- Cd4GeS6 (space group Cc): AMSET without the carriers' screening of phonons (r2SCAN's bands fitted to HSE06's, with spin-orbit coupling) μ_e (AMSET, 300 K) 89 cm²/(V s), peak n-type thermoelectric power factor S²σ at 300 K from AMSET 1.7 μW/(cm K²), n-type Seebeck coefficient S (10¹⁹ cm⁻³, 300 K, AMSET) -129 μV K⁻¹, maximum figure of merit zT under electron doping at 300 K using an assumed lattice thermal conductivity 0.05, AMSET electron mobility along the second-best axis at 300 K 85 cm²/(V s), polar optical phonon scattering rate of electrons in the pure crystal at 300 K 83.0 per ps
- Cu₂SiS₃ (space group Cmc2₁): HSE06 hybrid DFT theoretical E_g 2.50 eV [observed: Cu2SiS3 (phase not stated): band gap = 2.56 eV]
- Cs₂In₄O₇ (space group P3̄1m): r2SCAN+rVV10 with the gap of HSE06, with independent particles optical constant k of the film at 633 nm 0.00, index of refraction of the film at 633 nm 2.02
- K₃Hg₄F₁₂ (space group Pm): r2SCAN+rVV10 spin polarization of the current (negative for minority spin) 0.00 %, root-mean-square Fermi speed ⟨v_F²⟩^(1/2) 2.55 10⁵ m/s, smallest principal plasma frequency 1.48 eV, ρλ figure of merit 40.7 10⁻¹⁶ Ω m², best-axis ρλ product 34.2 10⁻¹⁶ Ω m², ρ_0λ along the worst transport axis 51.1 10⁻¹⁶ Ω m²
- MgB₂O₄ (magnesium metaborate) (space group C2/c): HSE06 with spin-orbit coupling theoretical E_g 8.87 eV
- Ga₄GeSb₂Se (space group I4̄2m): r2SCAN meta-GGA r2SCAN-BTE κ_l ∥ a at 300 K 9.15 W/m-K, component of the lattice thermal conductivity tensor along b at 300 K (DFT-r2SCAN, BTE) 9.15 W/m-K, c-axis lattice thermal conductivity at 300 K from the Boltzmann transport equation with r2SCAN 8.30 W/m-K, κ-weighted median phonon MFP (r2SCAN, BTE, 300 K) 90.8 nm, average lattice thermal conductivity κ_L at 300 K without isotope scattering (Boltzmann transport equation, r2SCAN) 9.01 W/m-K, 4ph scattering rate Γ_4ph normalised by the total rate for heat-carrying modes at 300 K (BTE with r2SCAN force constants) 10.0 %
- CaMg2F6 (space group P42/mnm), (110) surface: r2SCAN meta-GGA ionization potential (IP) 8.76 eV
- Ni2GeO4 (space group Fd-3m): Boltzmann equation in r2SCAN+U+rVV10 κ_C/(κ_P + κ_C) at T = 300 K (r2SCAN+U phonon BTE) 1.00 %, mean fractional linewidth ⟨Γ/ω⟩ at T = 300 K from the r2SCAN+U phonon Boltzmann equation 0.90 %